At the r2SCAN level, an O atom (bonded to 1 Ga and 2 Zn; 3.58 Å from the defect) at interstitial H (charge -1; as a hydroxyl; nearest metals Zn at 2.4 Å, Ga at 2.5 Å, Ga at 2.7 Å, Zn at 2.9 Å and Zn at 2.9 Å) in amorphous InGaZnO₄ (remark: such values missed their lab check; a learned potential made the glass; it may ionize in a larger cell; metals trap two of the electrons, and in HSE06 such forms are almost never as stable as charge +1) shows a nuclear quadrupole coupling constant C_Q of ¹⁷O of 4.84 MHz and an electric field gradient asymmetry parameter of 0.08.